Computed values

- iron(II) sulfide (P6₃/mmc, No. 194): HSE06 shear modulus (Hill average) 84.68 GPa, Young's modulus (Hill average) 211.1 GPa, elastic constant C11 238.9 GPa, elastic constant C12 90.17 GPa, elastic constant C13 86.60 GPa, elastic constant C33 245.6 GPa